Calculated properties

H1 Rb1 Se1 [P21/m] was studied in r2SCAN, where its calculated minimum direct band gap equals 3.152 eV.

ordered Sn0.5Si0.5S0.5Se1.5 [P21/m] (constrained to the SnGeSSe3 lattice) was studied in LDA, where its calculated minimum direct band gap equals 0.755 eV.

Within HSE06, Pb4Sn4Se2Te3S3 [Pm] is found to have a calculated minimum direct band gap of 0.406 eV.

Within r2SCAN, Ba2GaNbO6 [Fm-3m] is found to have a calculated minimum direct band gap of 3.781 eV.

C4 Si3 [C2/m] (applied [100]–[010] shear of +3%) was studied in GFN1-xTB (tight binding), where its calculated minimum direct band gap equals 1.804 eV.

Ag5F4I [I4/m] (+2.25% biaxial strain in the (001) plane) was studied in HSE06, where its calculated minimum direct band gap equals 2.281 eV, its ΔE vs. the undeformed cell equals 4.884 meV atom⁻¹ and its average in-plane normal stress (+ tensile, − compressive) equals 1.994 GPa.

Within DD-r2SCANH+SOC, C1 S2 [Pbcn] is found to have a calculated minimum direct band gap of 5.727 eV.

Within HSE06+D3(BJ), C9H4Cl3IO [P-1] (pressure: 1.5 GPa) is found to have a calculated minimum direct band gap of 4.331 eV and a directionally averaged hole effective mass (harmonic mean) of 2.181 m_e.

Within HSE06, Ge3 Se1 Te2 [Pmmn] (+2% biaxial strain in (100), no Poisson relaxation) is found to have a calculated minimum direct band gap of 0.897 eV, a ΔE vs. the undeformed cell of 3.527 meV atom⁻¹ and an average in-plane normal stress (+ tensile, − compressive) of 1.147 GPa.

Within HSE06, Ge4 Sb2 Te7 [R-3m] is found to have a calculated minimum direct band gap of 0.643 eV.

Cd1 Pb4 S3 Se2 [I4/mmm] ([001] axis strained uniaxially by -1.2%) was studied in r2SCAN, where its calculated minimum direct band gap equals 0.837 eV.

In3Al2N5 [C2/m] was studied in evGW@r2SCAN, where its calculated minimum direct band gap equals 2.688 eV. In the lab, Al0.40In0.60N (alloy, P63mc) shows an optical gap of 2.3 eV (film, 298 K, apparent gap, high residual carrier concentration, optical transmittance).